DFT results

compound & symmetry & system & method & result \\
\hline
InSnSb & R3m & - & PET-MAD-S 1.6 (machine-learned potential) & bulk modulus 29 GPa \\
tetragonal Zn2RhTi3 & P4mm & neutral interstitial C, pure-element reservoirs, 24-atom supercell & BEEF-vdW & formation energy -0.04 eV \\
Li2BaMnV2O8 & P-3 & neutral Li vacancy, 42-atom cell & GGA-PBEsol & net spin moment of the cell 14 μB; largest spin moment on one atom 3.716 μB \\
AgAlSiS4 & I-4 & Ga substituting for Al, 1 in 5 & GGA-PBEsol & substitution energy 0.90 eV \\
orthorhombic barium digermanide & - & substitutional Si impurity at the Ge site (site 1 of 3), 1 in every 32 substituted & r²SCAN & lattice constant a 9.167 Å; lattice constant b 6.843 Å; lattice constant c 11.70 Å; mean distance from the doped site to its 3 nearest neighbours 2.473 Å; change in volume per atom -0.112 % \\
rhombohedral Zr6N7Br & R3 & middle one of the dopant pairs & SOGGA & calculated widest gap near the Fermi level 1.385 eV; calculated gap between filled and empty levels 0.116 eV \\
Ag10In3SnSb2 & Pm & neutral Ag vacancy (site 1 of 10), 32-atom cell & GGA-PBEsol & density of states within about 0.4 eV of the Fermi level 0.329 states/eV per atom \\
TaAgS2 & P63/mmc & (10-10) surface, 11.4 Å film & HSE06 & calculated band gap 0.00 eV \\